| compound | case | theory | remark | result |
|---|---|---|---|---|
| α-cristobalite SiO2(101) slab terminated by 4.9 single Si–OH groups per nm² of surface | etch step (*O)2SiF2 + COF2(g) → (*O)SiF3 + *OCOF (COF2 breaking the Si-O back bond; once the site has reacted with 1 HF), A_cell = 1.63 nm² | transition-state theory on r2SCAN+rVV10 | this method missed its lab check on barriers | log10 of the rate of crossing the barrier in s⁻¹ (from the gas at 1 Torr, per free site, 25 °C) -25.3; log10 of the rate of crossing the barrier in s⁻¹ (from the gas at 1 Torr, per free site, 250 °C) -14.3; log10 of the rate of crossing the barrier in s⁻¹ (from the gas at 1 Torr, per free site, 600 °C) -8.3; log10 of the rate constant of crossing the barrier in s⁻¹ (from the adsorbed state, 25 °C) -21.1; log10 of the rate constant of crossing the barrier in s⁻¹ (from the adsorbed state, 250 °C) -7.2; log10 of the rate constant of crossing the barrier in s⁻¹ (from the adsorbed state, 600 °C) 0.2 |
| Si(100)-(2×1), with one F on each dimer atom | etch step (*Si)2SiF2 + H2O(g) → (*Si)SiF2(OH) + *SiH (H2O breaking the Si-Si back bond; once the site has reacted with 1 F2), 1.18 nm² cell | transition-state theory on rev-vdW-DF2//r2SCAN+rVV10 | r2SCAN+rVV10 missed its lab check on barriers | log10 of the rate of crossing the barrier in s⁻¹ (from the gas at 1 Torr, per free site, 25 °C) -7.7; log10 of the rate of crossing the barrier in s⁻¹ (from the gas at 1 Torr, per free site, 250 °C) -3.7; log10 of the rate of crossing the barrier in s⁻¹ (from the gas at 1 Torr, per free site, 600 °C) -1.5; log10 of the rate constant of crossing the barrier in s⁻¹ (from the adsorbed state, 25 °C) -4.7; log10 of the rate constant of crossing the barrier in s⁻¹ (from the adsorbed state, 250 °C) 2.2; log10 of the rate constant of crossing the barrier in s⁻¹ (from the adsorbed state, 600 °C) 5.9 |
| Si0.5Ge0.5(100)-(2×1), with one Cl on each dimer atom | etch step (*Si)2GeCl2 + Cl2(g) → (*Si)GeCl3 + *SiCl (Cl2 breaking the Ge-Si back bond; once the site has reacted with 1 Cl2), bonded neighbors of one Ge in the initial state: Cl (2.14 Å), Cl (2.24 Å), Si (2.37 Å), Si (2.46 Å), lateral cell area 1.22 nm² | transition-state theory on HSE06-D3(BJ)//r2SCAN+rVV10 | r2SCAN+rVV10 missed its lab check on barriers; a lower path may exist; includes the strain of a crowded layer; one random arrangement of the alloy | log10 of the rate of crossing the barrier in s⁻¹ (from the gas at 1 Torr, per free site, 25 °C) -7.1; log10 of the rate of crossing the barrier in s⁻¹ (from the gas at 1 Torr, per free site, 250 °C) -3.1; log10 of the rate of crossing the barrier in s⁻¹ (from the gas at 1 Torr, per free site, 600 °C) -0.8; log10 of the rate constant of crossing the barrier in s⁻¹ (from the adsorbed state, 25 °C) -0.8; log10 of the rate constant of crossing the barrier in s⁻¹ (from the adsorbed state, 250 °C) 4.4 |